CaCeCu₂Ge₂ (P3̄m1)
functional: r²SCAN
electrons per atom (filled shells, Ce 4f): 1.0